Computed values

compound  space group  case  theory  remark  result
the gas-phase dissociation WOCl4(SMe2)⁺ (in loosely held pieces) → WOCl4 + Me2S⁺  -  -  ωB97M-V//ωB97X-D3(BJ)  not checked against measurements; DFT may falsely share the charge between the ion's pieces  energy of dissociation at 0 K 0.48 eV
bare Mo(110) versus dried amorphous SiO2, with strained, exposed Si and 1.4 free OH per nm²  -  initial uptake of MoCl5 after the inhibitor (dimethylamino)trimethylsilane (100 Pa; a full layer wherever it stays), precursor gas at 10 Pa  transition-state theory on rev-vdW-DF2//r2SCAN+rVV10 (no better than guessing on published processes)  this method missed its lab check on sticking probabilities; first steps on ideal surfaces, not a film's selectivity; one patch of a glass that a learned potential made; the slab has a lower form; this approach missed its lab check on selectivity; uptake on Mo(110) may be too high  log10 of the uptake rate on Mo(110) over that on dried SiO2 (250 °C) 8.7
diamond cubic elemental silicon  -  interstitial W atom, neutral defects, 1 × 10²⁰ cm⁻³, 300 K, RTA  PBEsol (partly with r2SCAN force constants) + T-matrix and Boltzmann transport  the same calculation in r2SCAN missed its lab check; from a small supercell, whose images affect the defect strongly  upper cutoff frequency for 50% of the cumulative phonon thermal conductivity 1.0 THz; phonon MFP at 50% thermal conductivity accumulation 1100 nm
an In vacancy near the interface of amorphous Al2O3 on amorphous In3GaZn2O8  -  2.3 Å into the amorphous In3GaZn2O8 from interface 1  r2SCAN meta-GGA  one site in one model; the glass itself may hold the carrier; includes a wider rearrangement of the stack; the same calculation in HSE06 missed its lab check  ε(0/-1) − E_VBM, a-In3GaZn2O8 0.60 eV; ε(-1/-3) − E_VBM, a-In3GaZn2O8 0.98 eV
the gas-phase dissociative electron attachment e⁻ + TiF3(NH3) → TiF3⁻ + NH3  -  -  B2GP-PLYP-D3(BJ)//ωB97X-D3(BJ)  not checked against measurements  minimum energy thermochemically required for the reaction at 0 K 0.12 eV
α-quartz silicon(IV) oxide  No. 154  Ge dopant on a Si site next to an interstitial H atom, charge +1, C1 symmetry, local vibrational mode: the highest of 2, mainly a stretch of O-H  r2SCAN meta-GGA  rough, as the stretch pulls hard on its neighbours  H→D isotope shift of the defect's harmonic vibrational frequency -874.6 cm-1; H/D wavenumber ratio in the harmonic approximation on deuteration of the defect 1.371; change in harmonic vibrational frequency on ¹⁸O labelling of one ¹⁶O lying 0.99 Å from the H of the defect -11.0 cm-1
O vacancy near the interface, SiO2 on Si3N4  -  at a depth of 0.2 Å in amorphous SiO2 from interface 2, 2-fold coordinated by Si  HSE06 hybrid DFT  one site in one model  net magnetic moment (spin only) in charge state 0 0.00 μ_B; R_min(Si-Si) across the vacancy (charge 0) 2.30 Å
an isolated pair of neutral H and Sn atoms  -  lowest electronic state found, head-on collision, by centre-of-mass energy  scalar-relativistic CCSD(T)  not checked against measurements  apsis of the collision at 1 eV 1.229 Å; apsis of the collision at 3 eV 1.147 Å; apsis of the collision at 10 eV 0.980 Å; apsis of the collision at 30 eV 0.766 Å; apsis of the collision at 100 eV 0.526 Å; apsis of the collision at 300 eV 0.3546 Å